Simulation summary

At the GGA-PBEsol level, LaCo2Ge2 (space group I4/mmm, No. 139) shows a total magnetic moment per atom of 0.00 μ_B/atom.

According to GGA-PBEsol, Au4Sn5 (space group R3m, No. 160) has a total magnetic moment per atom of 0.00 μ_B/atom.

According to r²SCAN+rVV10, CuPtAsS2 (space group Cmc2_1, No. 36) has a total magnetic moment per atom of 0.00 μ_B/atom.

At the r²SCAN level, Tb2MgPd (space group Fm-3m) (remark: 4f moments left out) shows a total magnetic moment per atom of 0.00 μ_B/atom.

At the r²SCAN+rVV10 level, CaInBrCl2 (space group Cmcm, No. 63) shows a total magnetic moment per atom of 0.00 μ_B/atom.

According to r²SCAN, NbN2 (space group P-6m2, No. 187) has a total magnetic moment per atom of 0.00 μ_B/atom.

At the r²SCAN level, ScCuSi (space group Cmcm) shows a total magnetic moment per atom of 0.00 μ_B/atom.

At the r²SCAN level, Sr2PdTl (space group Amm2, No. 38) shows a total magnetic moment per atom of 0.00 μ_B/atom.

At the r²SCAN+rVV10 level, Cs2LuAuI6 (space group Fm-3m) shows a total magnetic moment per atom of 0.00 μ_B/atom.

According to r²SCAN, In2Ga4O9 (space group C2/c) has a total magnetic moment per atom of 0.00 μ_B/atom.

According to r²SCAN, LiInSe (space group Aem2, No. 39) has a total magnetic moment per atom of 0.00 μ_B/atom.

According to HSE, Mg2ScSbO6 (space group R3) has a total magnetic moment per atom of 0.00 μ_B/atom.

According to GGA-PBEsol, MoO3·H2O (space group C2) has a total magnetic moment per atom of 0.00 μ_B/atom.

According to r²SCAN+rVV10, TlInF6 (space group R-3, No. 148) has a total magnetic moment per atom of 0.00 μ_B/atom.

At the r²SCAN level, TmRh4Al (space group I4/mmm, No. 139) (remark: 4f moments left out) shows a total magnetic moment per atom of 0.00 μ_B/atom.

At the r²SCAN level, InAlO3 (space group R-3, No. 148) shows a total magnetic moment per atom of 0.00 μ_B/atom.